First-principles data

## SrPdSb (#109), Sr-site La, 1 in 10
vdW-DF-cx results
remark: doubtful: it includes the strain energy of another functional's geometry
substitution energy E_sub: -0.4 eV

## Mn3WO6 (#148), neutral Mn vacancy, 40-atom cell
HSE06 results
remark: not the ground state
calculated E_gap (HOMO-LUMO): 1.687 eV
net magnetic moment of the simulation cell (spin only): 53 Bohr magnetons
maximum local spin moment: 4.364 Bohr magnetons

## hexagonal LaH3O3, neutral H self-interstitial, 28-atom cell
HSE06 results
maximum atomic displacement in the host lattice: 0.590 Å

## HfTiS2Se2 (#10), Ti-site In, 1 in 4
MACE-MPA-0 (machine-learned potential) results
remark: doubtful: it includes the strain energy of another functional's geometry
substitution energy E_sub: 3.0 eV